Y₃CuSiS₇ (#173), P(Si) center by r2SCAN with HSE06 band edges (remark: further charges may be stable) -> zero phonon line (hole capture at charge -3) 2.50 eV, relaxation energy (hole capture at charge -3) 0.53 eV, emission peak if radiative (hole capture at charge -3) 1.97 eV, emission width at 300 K (hole capture at charge -3) 0.41 eV